r2SCAN+rVV10 predicts that CuSn2 [Fm-3m] has a Drude ħω_p (rms average over x, y and z) of 8.851 eV, an ab-plane unscreened plasma frequency of 9.134 eV, an intraband plasma frequency ω_p (E ∥ c) of 8.255 eV, a (ρλ)_avg over directions of 8.519 10⁻¹⁶ Ω m², a (ρλ)_ab of 8.032 10⁻¹⁶ Ω m² and a ρ_0 × λ (∥ c) of 9.692 10⁻¹⁶ Ω m².

DFT-PBEsol gives Ru2Al3 [I4/mmm] ([100]–[001] shear strain: +1.12%) (remark: without LO-TO splitting) a highest-frequency Γ mode without LO–TO splitting of 411 cm^-1.

MACE-MPA-0 (machine-learned potential) predicts that BaSrNb4O12 [P2/m] has a volume of 14.2 Å^3/atom.

DFT-r2SCAN gives V3Mo [Fm-3m] a bulk modulus of 213 GPa.